Computed values

Within one-shot HSE06 on r²SCAN+rVV10 orbitals and geometries, a freestanding (111)-oriented film of cubic HfO2 (P-43m, 5 cation layers thick) (O → 2 F substitution, 2 per 44 Å² on each side) (remark: not checked against measurements; the film left that phase as it relaxed, and what it became depends on the search) is found to have an excess energy per surface area (mean of both faces, relative to the crystal and free HF and H2O at 0 K) of -0.588 J/m² and an energy relative to the bulk monoclinic (P21/c) phase and free HF and H2O at 0 K of 21.9 meV per cation.
a vacuum-separated Hf0.5Zr0.5O2 (001) slab containing 6 cation planes and constructed from the tetragonal structure (space group P42/nmc) (3.6 x 3.6 x 5.2 Å reference cell for hkl, interleaved Hf and Zr planes, top and bottom surfaces each with 1 HCl adsorbed per 26 Å² cell) was studied in LDA on r²SCAN+rVV10 geometries (remark: not checked against measurements; the film left that phase as it relaxed, and what it became depends on the search), where its excess energy per surface area (mean of both faces, relative to the crystal and free HCl at 0 K) equals 0.259 J/m², its energy relative to the bulk monoclinic (P21/c) phase and free HCl at 0 K equals 153.5 meV per cation and its energy change from the bare film (per HCl taken up, negative if favorable) equals -2.312 eV.
Within r²SCAN on r²SCAN+rVV10 geometries, a free-standing (011) film of 4 cation layers cut from polar orthorhombic (Pca21) ZrO2 (polar axis c, 1×2 cell, with 1 × (O²⁻ added on the positive face and O²⁻ taken off on the negative face) per 76 Å² cell, faces named by its polarization as cut) (remark: not checked against measurements; the film left that phase as it relaxed, and what it became depends on the search) is found to have an excess energy per surface area (mean of both faces, relative to the crystal) of 1.426 J/m², an energy relative to the bulk monoclinic (P21/c) phase of 891.7 meV per cation and a vacuum level at the polarization's positive face minus that at its negative face of 0.71 eV.